DFT results

Formula; Case; Theory; Remark; ¹⁷O C_Q [MHz]; Asymmetry parameter of the nuclear quadrupole interaction
amorphous indium zinc oxide with an atomic In:Zn ratio of 1:1; "O atom (bonded to 4 Zn; 3.92 Å from the defect) at an O vacancy holding one H (charge +1; as H on metal; the missing O was bonded to 1 In and 3 Zn; nearest metals Zn at 1.7 Å, In at 2.2 Å, Zn at 2.4 Å, Zn at 2.5 Å and In at 3.3 Å)"; r²SCAN; "such values missed their lab check; a learned potential made the glass"; 2.09; 0.37